wurtzite AlN with Ca on 16.7% of the cation sites and Hf on 16.7% of the cation sites, (0001) film at -3% biaxial strain, one quasi-random Al32Ca8Hf8N48 cell, lowest unconstrained path found for polarization reversal in 48 formula units; HSE06 on r2SCAN+rVV10 geometries (remark: not checked against measurements); ΔEsw (switching barrier): 56.3 meV per formula unit
LiF (100), ligand transfer F* + SnCl2 → Cl* + SnFCl, which hands Cl to a top Li atom (originally bonded to 5 F), 1.18 nm² surface cell; r2SCAN+rVV10 (remark: not checked against measurements; the product has a lower form); ΔE_rxn (separated reactants → separated products): 2.23 eV
hydroxylated m-HfO2(-111) surface with terminal OH, bridging OH and H2O coverages of 2.3, 2.3 and 2.3 nm⁻², surface Hf atom (bonded to 6 O, and to N of the adsorbate; 2.0 Å below the adsorbate-free surface's top heavy atom) beside intact adsorbed aniline, adsorption density 0.76 nm⁻²; r2SCAN ΔSCF on r2SCAN+rVV10 geometries (remark: its lab check passed, but had no case like this; its calibration, in a metal, may not carry over; less sure for a transition metal in a compound); BE(Hf 4f7/2) relative to E_vac of the surface prior to adsorption (single-line experimental calibration): 21.03 eV
amorphous In-Ga-Zn oxide (In:Ga:Zn = 2:1:3), In atom (with a share of the trapped electrons; neighbours O at 2.16, 2.19, 2.25 and 2.35 Å; nearest metal Zn at 2.81 Å; 1.76 Å from the defect) at an O vacancy (charge 0; the missing O was bonded to 2 In and 2 Zn; nearest metals Zn at 1.4 Å, In at 1.8 Å, Zn at 1.9 Å, In at 2.5 Å and In at 3.5 Å); DFT-r2SCAN (remark: a learned potential made the glass); defect-induced increase in the s-electron population of the atom's sphere: 0.11
near-interface oxygen interstitial in HfO2/SiO2/strained Si0.75Ge0.25(001) (lattice-matched in plane to Si), 0.9 Å inside the amorphous SiO2 layer from interface 1, the top (001) Si0.75Ge0.25 face, coordinated by 2 Si when q = 0 and by 2 Si when q = -2; DFT-r2SCAN (remark: one site in one model; its rebonding leaves an atom further out short of a bond; the defect moves or rebonds away from this site; not converged with the cell's size; its depth differs with its charge; the same calculation in HSE06 missed its lab check); effective U for charge state -1: -2.15 eV
amorphous oxide of In and Zn in the atomic ratio 1:1, O atom (bonded to 3 In and 1 Zn; 3.00 Å from the defect) at an O vacancy (charge +2; the missing O was bonded to 2 In and 2 Zn; nearest metals Zn at 2.1 Å, In at 2.3 Å, Zn at 2.5 Å, In at 3.0 Å and In at 3.6 Å); HSE06 on r2SCAN geometries (remark: such values missed their lab check; a learned potential made the glass; includes a lasting rearrangement of the glass; the sign means little, as η is near 1); ¹⁷O quadrupolar coupling constant C_Q: 3.63 MHz
ZnTe (F-43m), vacancy of Te next to a vacancy of Te, in its lowest form at each charge; DFT-r2SCAN (remark: the pair may not be bound; not checked against measurements); relaxation volume in charge state +4 with the Fermi level at the valence band maximum: 69.6 Å³; defect relaxation volume in charge state +4 at EF = E_CBM: 134.3 Å³; min. slope of formation energy vs. (001) biaxial tensile strain across orientational variants of the defect, q = +4, EF = VBM: -200 meV/%; (dE_f/dε_∥)_max over orientations, (001) biaxial strain, tension positive, q = +4, EF = E_VBM: -193 meV/%; dE_f/dε for uniaxial stress ∥ [110] (ε > 0 in tension, q = +4, EF = E_VBM, min. over orientations): -102 meV/%; max. dE_f/dε over orientations (uniaxial stress ∥ [110], tensile ε > 0, q = +4, EF = E_VBM): -89 meV/%
dissociation of adsorbed AlCl3 into AlCl2* and Cl* on Al-terminated Al3Ta(110) bearing 8.6 CH3O per nm², surface cell area 1.4 nm²; optB88-vdW//rev-vdW-DF2 (remark: the same calculation in rev-vdW-DF2 missed its lab check on clean surfaces' barriers; the saddle has no imaginary mode on a rigid slab; the surface itself rearranges; counts from the reactant's rearranged layer; the top may be too high, as its layer is in a higher form than the reactant's; it binds differently on the clean surface); ΔEa,app (covered − clean), with gas-phase reference states: 2.80 eV
Al2O3 on the As-terminated (001) face of In0.5Ga0.5As, As atom (bonded to 1 Ga at 2.41 Å, 1 Al at 2.56 Å and 1 In at 2.69 Å; 4.2 Å from the defect's centre; 0.6 Å into the In0.5Ga0.5As from the interface) at an As dangling bond (backed by one As, one Ga and one In) with S in place of the As (charge -2; 1.0 Å into the In0.5Ga0.5As from the interface) in a stack; HSE06 ΔSCF (remark: atoms' shifts narrowly missed their lab check; one small model of the interface; the alloy is an ordered stand-in; includes a wider rearrangement of the stack); As 3d XPS peak shift towards higher binding energy from the mean peak position inside defect-free In0.5Ga0.5As: -1.05 eV
near-interface V_O–H complex for SiO2 on Si0.75Ge0.25(001) pseudomorphically strained to Si, 1.8 Å into the a-SiO2 from interface 1; DFT-HSE06 (remark: one site in one model; its depth differs with its charge); net spin moment, q = 0: 1 Bohr magnetons; nearest-neighbour distance of the H atom (H–Si), q = 0: 1.460 Å; IAO atomic charge of H for the defect in charge state 0: -0.19 e; largest local magnetic moment by Hirshfeld analysis, on Si, charge state 0: 0.56 Bohr magnetons
CH2 on CH2CHCHCH2-precovered Mo(110) (1.8 CH2CHCHCH2/nm²), surface cell area 1.12 nm²; rev-vdW-DF2 (remark: the layer has a lower arrangement that the search missed); nearest surface Mo distance from adsorbate C: 2.21 Å; nearest surface Mo distance from adsorbate H: 2.00 Å; maximum C–H bond distance in the adsorbate: 1.16 Å
amorphous In-Zn oxide (In:Zn = 2:1), hydroxyl's H at interstitial H (charge -1; with two electrons trapped on metals); DFT-r2SCAN (remark: such values missed their lab check, which had only other elements; a learned potential made the glass; most sites may ionize in a larger cell; some sites aren't minima in HSE06; most sites include a lasting rearrangement of the glass; most sites are probably less stable than at charge +1); absolute ²H quadrupole coupling constant C_Q, averaged over 33 sites: 0.248 MHz; smallest absolute ²H quadrupole coupling constant C_Q among 33 sites: 0.196 MHz; ²H C_Q magnitude (max. of 33 sites): 0.306 MHz; 1σ width of the distribution of ²H quadrupolar coupling (C_Q) magnitudes over 33 sites: 0.027 MHz; mean magnitude of the nuclear quadrupole coupling constant C_Q of ²H over the 6 sites whose O is bonded to 2 In: 0.250 MHz; mean magnitude of the ²H quadrupolar coupling constant C_Q over the 7 sites whose O is bonded to 2 In and 1 Zn: 0.248 MHz
NiSi(010) (clean surface, Pnma indexing, b = shortest axis), surface Ni atom (bonded to H and 4 Si, and to C and B of the adsorbate; 0.2 Å above the adsorbate-free surface's top heavy atom) beside intact adsorbed BMe3, adsorption density 0.89 nm⁻²; PBEsol ΔSCF on r2SCAN+rVV10 geometries (remark: its lab check passed, but had no case like this; the thin slab distorts; the surface is metastable, as it has a lower form; its calibration, in a metal, may not carry over); Ni 2p3/2 core-level binding energy (CLBE, Fermi-level reference, aligned to one measured peak): 853.12 eV
the reaction Ni(PF3)* → Ni* + PF3* on Ni-terminated δ-Ni2Si(100) (axes b < a < c) precovered with 1.9 PF3 per nm², 1.05 nm² cell; optB88-vdW//rev-vdW-DF2 (remark: the same calculation in rev-vdW-DF2 missed its lab check on clean surfaces' barriers); reaction barrier measured from the adsorbed reactant: 0.91 eV; transition-state energy relative to the separately adsorbed products: 0.89 eV
reaction Cu(P(CH3)3)Cp(g) + 9/2 [AlH(CH3)2]2(g) → CuAl2(s) + AlCp(g) + 6 Al(CH3)3(g) + P(CH3)3(g) + 9/2 H2(g); CCSD(T) with measured sublimation enthalpies and rev-vdW-DF2's formation energy of the solid; reaction enthalpy at 298 K: 3.31 eV
rock-salt MgO, rhodium at the magnesium position (Rh_Mg), total spin moment of 0 μB in the +1 charge state and 1 μB in the 0 charge state; DFT-HSE06 (remark: such values missed their lab check); Franck–Condon relaxation energy in charge state +1 after a vertical transition from charge state 0: 1.57 eV; Huang–Rhys factor in charge state +1, starting from the geometry of charge state 0: 22; effective phonon energy at charge +1, +1/0 configuration coordinate: 67 meV; Franck–Condon relaxation energy in charge state 0 after a vertical transition from charge state +1: 1.69 eV; Huang–Rhys factor in charge state 0, starting from the geometry of charge state +1: 24; effective phonon energy at charge 0, +1/0 configuration coordinate: 66 meV
initially bare rutile GeO2(110), after adsorbing 2.8 HF per nm², reaction HF(g) → HF(surface, split or whole), 1.07 nm² cell; r2SCAN+rVV10 (remark: not checked against measurements; sensitive to the slab's thickness); mean energy change of the reaction on going from zero to this coverage: -1.90 eV; ΔEr averaged over the coverage interval starting at 1.9 nm⁻² and ending at this coverage: -1.82 eV
chlorine incorporated in place of oxygen in a low-density amorphous InGaZnO4 network (mass density 5.53 g/cm³), O site originally coordinated by two Ga at 1.81 and 1.90 Å and one In at 2.14 Å; HISS (remark: a learned potential made the glass; not checked against measurements; one site in one model); Fermi level, counted upwards from the conduction band minimum, at which the ion takes two electrons and parts into a neutral O vacancy and a distant ion (charge +1): -0.06 eV
the reaction Zr(CH3)Cl3* → ZrCl3* + CH3* on Al-terminated D023-ZrAl3(110); harmonic transition-state theory on RPBE//rev-vdW-DF2 (remark: the saddle has no imaginary mode on a rigid slab); log10 kf(200 °C) in s⁻¹: 8.9; log10 kf(300 °C) in s⁻¹: 9.9; log10 kf(400 °C) in s⁻¹: 10.5; log10 of the reverse reaction rate per site in s⁻¹ at unit coverages and 300 °C: 10.7
GeTe (R3m), polar rhombohedral structure, in biaxial tension in (10-10), equal strains in the plane, free along its normal; DFT-r2SCAN; out-of-plane strain at 0.8% biaxial strain: -0.5 %; out-of-plane strain at 2% biaxial strain: -1.2 %; out-of-plane strain at 4% biaxial strain: -2.3 %
Bi-doped Si3Ge (P-4m2, 1.04% of Si sites substituted, 3.8×10²⁰ cm⁻³), ordered alloy, periodic neutral dopants, site beside 2 Si and 2 Ge, undoped r2SCAN lattice, site symmetry mm2; DFT-r2SCAN (remark: not checked against measurements; another form is close in energy, and other methods may prefer it; rough, as the carriers share unlike valleys); mean linear eigenstrain of the cell: 0.179 %; relative c-axis expansion expected on cell optimization: 0.251 %; eigenstrain perpendicular to the c axis: 0.144 %; doping-induced linear strain coefficient β (ε = βN): 4.76 Å³; calculated strain-only band gap change ΔEg on doping: 0.007 eV
In-Ga-Zn oxide (amorphous, 3:1:1 metal atomic ratio), O atom (bonded to 2 In and 1 Ga; 3.26 Å from the defect) at an O vacancy with one H 3.9 Å away (charge -1; as H on metal; the missing O was bonded to 2 In and 1 Zn; the metals nearest to the vacant site are Ga at 1.1 Å, Zn at 1.8 Å, Zn at 2.0 Å, In at 3.3 Å and Zn at 3.4 Å); HSE06 on r2SCAN geometries (remark: such values missed their lab check; a learned potential made the glass; it may ionize in a larger cell; metals trap two of the electrons, and in HSE06 such forms are almost never as stable as charge +1); ¹⁷O quadrupolar coupling constant C_Q: -3.82 MHz
alpha-Al2O3 (R-3c), Hf on Al's site next to Hf on Al's site, charge -1, spin 1/2, about Ci symmetry, nucleus: Al with 6 O at 1.74 to 2.05 Å, 3.34 Å from the atom with the most spin, mean of 2 alike; DFT-HSE06 (remark: the isotropic part lacks core polarization); principal ²⁷Al hyperfine coupling of smallest magnitude: 19.6 MHz; intermediate-magnitude principal component of A(²⁷Al): 19.6 MHz; largest-magnitude principal component of A(²⁷Al): 23.0 MHz
gaseous Ru(dmbd)(CO)3, name: tricarbonyl(2,3-dimethylbutadiene)ruthenium; binary-encounter-Bethe (BEB) theory on G0W0 levels//ωB97X-D3(BJ) (remark: not checked against measurements); total electron impact ionisation cross-section at 70 eV: 31.1 Å²; total electron impact ionisation cross-section at 100 eV: 30.7 Å²; total electron impact ionisation cross-section at 200 eV: 25.0 Å²; total electron impact ionisation cross-section at 500 eV: 15.0 Å²; total electron impact ionisation cross-section at 1000 eV: 9.15 Å²
O vacancy in the interfacial region of orthorhombic HfO2(100) on amorphous Al2O3, d = 0.1 Å from interface 2 into the orthorhombic HfO2 layer, nearest neighbours 1 Al, 2 Hf; DFT-r2SCAN (remark: one site in one model; a metastable level in HSE06; the same calculation in HSE06 missed its lab check); thermodynamic transition level (+2/+1) with respect to the valence band maximum of orthorhombic HfO2: 3.78 eV; thermodynamic transition level (+1/0) with respect to the valence band maximum of orthorhombic HfO2: 3.15 eV; thermodynamic transition level (0/-1) with respect to the valence band maximum of orthorhombic HfO2: 4.68 eV
Si (Fd-3m) with V on 1.56% of the Si sites (7.7×10²⁰ cm⁻³), periodic array of neutral dopants, at the undoped r2SCAN lattice, no spin-orbit coupling; HSE06 on r2SCAN geometries (remark: not checked against measurements; its carriers are neither clearly free nor bound; the valence band edge is ill-defined); band centre of the lowest spin-majority V d band within the conduction band, measured from the valence band maximum: 1.43 eV; bottom of the lowest majority-spin V d level in the conduction band, above the valence band edge: 1.43 eV; top of the lowest vanadium d level, majority spin, in the conduction band, above the valence band edge: 1.43 eV; occupancy f of the lowest V-d level in the CB (majority spin): 0.0 %; share on V of the lowest majority-spin V d level in the conduction band: 56 %
short-circuited Ru(0001)/Hf0.5Zr0.5O2(111)/Ru(0001) capacitor with a polar Pca2_1 film, 6 cation planes thick, ordered alloy, hcp Ru strained to fit the film, abrupt single-domain model, polarization counted from cubic fluorite, with In in place of all the outermost cations and 1/2 O removed for each outermost cation at its top interface, polarized toward the top interface, at the interface that the polarization points toward; r2SCAN+rVV10 (remark: not checked against measurements); area-normalised count of contacts from film oxygen to electrode ruthenium: 8.8 per nm²; minimum distance between O in the film and Ru in the electrode: 2.05 Å; avg. contact length, film O to electrode Ru: 2.09 Å; area-normalised count of contacts from film indium to electrode ruthenium: 19.9 per nm²; minimum distance between In in the film and Ru in the electrode: 2.74 Å; avg. contact length, film In to electrode Ru: 3.00 Å
bare Cu(100) surface, ordered monolayer of the carboxylic acid C7HF5O2 (R-COOH → RCOO* + ½ H2, R = pentafluorophenyl), 2-molecule cell, 3.16 molecules/nm²; r2SCAN+rVV10 on rev-vdW-DF2 geometries (remark: this kind of calculation missed its lab check; such changes were mostly too negative); Φ_coated − Φ_uncoated: 0.08 eV
gas-phase reaction Rh(Me-amd)(CO)2 + CH3OH → RhH(Me-amd)(CH3O)(CO)2, Me-amd: N,N'-dimethylacetamidinate; PBE0-D3(BJ)//ωB97X-D3(BJ) (remark: the same calculation in ωB97M-V missed its lab check on activation energies); activation enthalpy ΔH‡ at 298 K for the singlet pathway from isolated reactants: 171.5 kJ/mol
reaction Ni(tmeda)Cl2(g) + BH3(g) → Ni(s) + BHCl2(g) + 2 C2H2(g) + 2 HCN(g) + 6 H2(g), tmeda: tetramethylethylenediamine; RPBE//rev-vdW-DF2 (remark: this method missed its lab check, putting depositions too far uphill); reaction energy (electronic): 7.02 eV; thermodynamic driving force as ΔG of reaction at 200 °C, each gas at 1 bar: -0.86 eV; thermodynamic driving force as ΔG of reaction at 300 °C, each gas at 1 bar: -2.18 eV; thermodynamic driving force as ΔG of reaction at 400 °C, each gas at 1 bar: -3.51 eV
protonolysis reaction SnCl4 + CH3CH(CH3)OH → Sn(CH3CH(CH3)O)Cl3 + HCl in the gas phase; PW6B95-D3(BJ)//ωB97X-D3(BJ); 298 K reaction enthalpy: 46.9 kJ/mol
wurtzite GaN, cadmium–indium complex (Cd_Ga–In_Ga), charge +1, spin 1, about C1 symmetry, nucleus: Ga with 4 N at 1.93 to 1.94 Å, 3.89 Å from the atom with the most spin; DFT-HSE06 (remark: the isotropic part lacks core polarization); isotropic hf interaction constant a of ⁶⁹Ga: -43.5 MHz; axial hyperfine coupling constant b of ⁶⁹Ga (with A∥ = a + 2b): 0.82 MHz